First-principles data

Crystal, Functional, C11 [GPa], C12 [GPa], C44 [GPa]
half-Heusler BiRhZr, r2SCAN, 214, 95.0, 55.5